| Crystal | Symmetry | System | Functional | ρ_0λ along c [10⁻¹⁶ Ω m²] |
|---|---|---|---|---|
| Ni2Sn3 | P-3m1 | - | r2SCAN | 8.646 |
| ordered ZrCuGa₀.₅Al₀.₅ | P6̄m2 | with the lattice vectors of Zr₂Pt₂GaAl | PBEsol | 4.311 |
| CLaSi₂V₂ | P4/mmm | with the lattice vectors of LaMo₂Si₂C | PBEsol | 31.78 |
| CaHfPt₂Ti | I4̄m2 | - | r2SCAN | 16.64 |
| Mo₃TaW₂ | P4/mmm | - | r2SCAN | 8.689 |
| CHfSeZr | R3m | - | r2SCAN | 140.6 |
| Hf2Ga | I4/mcm | - | r2SCAN | 8.222 |
| KO₃Ru | P4/mmm | - | r2SCAN | 8.131 |